Computed values

Formula	System	Theory	Wiberg bond index (WBI) for the In-P bond to the departing group	IAO atomic charge at the In centre [e]	Leaving P atom charge (IAO) [e]	Wiberg bond order of the In–F bond being formed
the second transition state in the aqueous cleavage of the In-P bond of In(OH)2(H2O)-PH2 (a cluster model of InP) by HF	1 further explicit water, etchant at 1 mol/L, a path on which the metal first binds the new group; at this point: In-F forms	ωB97M-V/SMD//B3LYP-D4	0.60	1.51	0.26	0.10